{"formula": "Al_Zn + H near the interface of amorphous Al2O3 on amorphous InGaZn4O7", "case": "0.1 Å into the amorphous InGaZn4O7 from interface 1", "xc": "DFT-r2SCAN", "remark": "one site in one model; one charge is only metastable; the passivant doesn't stay bonded at the defect; its depth differs with its charge; the same calculation in HSE06 missed its lab check", "transition level above valence band of amorphous InGaZn4O7 (+2/+1) [eV]": 4.08}
{"formula": "interstitial O near the interface of amorphous HfO2 on amorphous InGaZn4O7", "case": "2.8 Å into the amorphous InGaZn4O7 from interface 1, bonded to 1 In + 1 O + 1 Zn at charge +1, bonded to 1 Ga + 3 Zn at charge -2", "xc": "HISS", "remark": "one site in one model; a metastable level in HSE06; the glass itself may hold the carrier; the defect moves or rebonds away from this site; its depth differs with its charge; the same calculation in HSE06 missed its lab check", "transition level above valence band of amorphous InGaZn4O7 (0/-1) [eV]": 2.77}